Simulation summary

With rev-vdW-DF2//r2SCAN+rVV10, we obtain for tetrakis(tert-butoxo)hafnium adsorbed on a full inhibitor layer of trimethoxy(propyl)silane (bound by Si(nPr)(OMe)3 + H* → SiC5H13O2* + CH4O; 2.8 per nm²) on amorphous SiO2 with 4.1×10¹⁴ OH/cm² (1.45 nm² cell) (remark: not checked against measurements; one patch of a glass that a learned potential made; the slab has a lower form) an energy change on adsorption of the intact molecule (negative if bound) of -0.79 eV. Calculations on HfCl4 adsorbed on a full inhibitor layer of methanesulfonic acid (bound by MeSO3H + OH* → CH3SO3* + H2O; 4.2 per nm²), less one molecule per cell, on amorphous HfO2 with 6.7×10¹⁴ OH/cm² (1.19 nm² cell) with ωB97M-V//r2SCAN+rVV10 (remark: not checked against measurements; includes a rearrangement of the surface; one patch of a glass that a learned potential made; the reference layer relaxed to a lower form) yield an energy change on adsorption of the intact molecule (negative if bound) of -1.39 eV. Calculations on isopropanol adsorbed on amorphous Si3N4 with 4.3 NH2 and 4.3 NH per 100 Å² of surface (1.16 nm² cell) with optB88-vdW//r2SCAN+rVV10 (remark: not checked against measurements; one patch of a glass that a learned potential made; the slab has a lower form) yield an energy change on adsorption of the intact molecule (negative if bound) of -0.95 eV. With r2SCAN+rVV10, we obtain for MoCl5 adsorbed on a full inhibitor layer of hexafluoroacetylacetone (enol) (bound by Hhfac → C5HO2F6* + ½ H2; 2.0 per nm²), less one molecule per cell, on W(110) (clean surface) (1.48 nm² cell) (remark: not checked against measurements) an energy change on adsorption of the intact molecule (negative if bound) of -5.75 eV. With rev-vdW-DF2//r2SCAN+rVV10, we obtain for HfCl4 adsorbed on a full inhibitor layer of butylphosphonic acid (bound by BuPO3H2 + OH* → PC4H10O3* + H2O; 5.4 per nm²) on amorphous Al2O3 with 7.2×10¹⁴ OH/cm² (1.11 nm² cell) (remark: not checked against measurements; one patch of a glass that a learned potential made; the reference layer relaxed to a lower form; the slab has a lower form) an energy change on adsorption of the intact molecule (negative if bound) of -0.36 eV. With r2SCAN+rVV10, we obtain for MoO2Cl2 adsorbed on a full inhibitor layer of butanal (bound by butanal → C4H7O* + ½ H2; 3.8 per nm²), less one molecule per cell, on Ru(0001) (clean surface) (1.57 nm² cell) (remark: not checked against measurements) an energy change on adsorption of the intact molecule (negative if bound) of -3.28 eV. With optB88-vdW//r2SCAN+rVV10, we obtain for tricarbonyl(1,3-cyclohexadiene)ruthenium adsorbed on a full inhibitor layer of butanethiol (bound by BuSH → C4H9S* + ½ H2; 5.6 per nm²) on clean (100) surface of TiN (1.78 nm² cell) (remark: not checked against measurements; its electronic state is in doubt; the reference layer relaxed to a lower form) an energy change on adsorption of the intact molecule (negative if bound) of -0.54 eV. Calculations on bis(diethylamino)silane adsorbed on a full inhibitor layer of aniline (bound by aniline → C6H6N* + ½ H2; 2.6 per nm²) on Mo(110) (clean surface) (1.54 nm² cell) with r2SCAN+rVV10 (remark: not checked against measurements) yield an energy change on adsorption of the intact molecule (negative if bound) of -0.78 eV. With optB88-vdW//r2SCAN+rVV10, we obtain for hexamethyldisilazane adsorbed on Cu(111) (clean surface) (0.88 nm² cell) (remark: not checked against measurements; crowded by its periodic images) an energy change on adsorption of the intact molecule (negative if bound) of -0.86 eV. Calculations on MoO2Cl2 adsorbed on a full inhibitor layer of trimethoxy(propyl)silane (bound by Si(nPr)(OMe)3 → SiC5H13O2* + CH3O*; 1.3 per nm²) on bare C54-TiSi2(001) (1.57 nm² cell) with optB88-vdW//r2SCAN+rVV10 (remark: not checked against measurements; includes a rearrangement of the surface; the slab has a lower form) yield an energy change on adsorption of the intact molecule (negative if bound) of -4.50 eV. With HSE06-D3(BJ)//r2SCAN+rVV10, we obtain for tetrakis(dimethylamido)hafnium adsorbed on a full inhibitor layer of trimethoxy(propyl)silane (bound by Si(nPr)(OMe)3 + H* → SiC5H13O2* + CH4O; 2.3 per nm²), less one molecule per cell, on hydroxylated (-111) surface of monoclinic ZrO2, with 4.5 bridging OH groups per nm² (1.33 nm² cell) (remark: not checked against measurements) an energy change on adsorption of the intact molecule (negative if bound) of -2.45 eV. With HSE06-D3(BJ)//r2SCAN+rVV10, we obtain for tricarbonyl(trimethylenemethane)ruthenium adsorbed on a full inhibitor layer of acetic acid (bound by AcOH + OH* → C2H3O2* + H2O; 5.6 per nm²), less one molecule per cell, on Cu2O(100) with 5.6 bridging OH per 100 Å² (model for the native oxide on copper) (1.43 nm² cell) (remark: not checked against measurements) an energy change on adsorption of the intact molecule (negative if bound) of -0.71 eV. With HSE06-D3(BJ)//r2SCAN+rVV10, we obtain for Mo(CO)6 adsorbed on amorphous Ta2O5 with 4.7×10¹⁴ OH/cm² (1.27 nm² cell) (remark: not checked against measurements; one patch of a glass that a learned potential made; the slab has a lower form) an energy change on adsorption of the intact molecule (negative if bound) of -1.00 eV.